Simulation summary

| formula | symmetry | system | theory | remark | result |
|---|---|---|---|---|---|
| Na2MgZrSe4 | P2/m | - | WC | doubtful | mean electron mass 0.45 m_e |
| Y3InAg2 | P-3m1, trigonal | - | DFT (LDA) | - | volume 22.9 Å³/atom |
| Cu2CdSnS2Te2 | Fmm2 | - | PET-OMat-S (machine-learned potential) | - | volume 26.1 Å³/atom |
| Al2B3N5 | I-4m2 | at 2 GPa | SG4 | - | computed band gap 2.32 eV |